Formula	Space group	System	Functional	Remark	Calculated energy band gap [eV]
Ag1 Co1 Cu6	#25	-	PBEsol+DMFT	-	0.00
Nb1 Ni1	#123	-	r2SCAN	-	0.00
ordered CaHf$_{0.5}$Ti$_{0.5}$O$_{3}$	#87	-	RS-DDH	-	4.86
Ba2 Bi1 Li2 Sb1	#74	-	PBEsol	doubtful: the gap is so narrow that the bands may be crossed or inverted	0.11
Lu2Te3	R-3m	-	HSE06+D3(BJ)	-	1.56
ZrGeO$_{4}$ (zirconium germanate)	#88	under biaxial strain of -1.5% in the (001) plane, other dimensions fixed	LDA	-	3.95
C8H12N4	P-1	-	PBEsol+D3	-	2.92
As1 Bi3 S3 Te3	#6	-	BEEF-vdW	-	0.42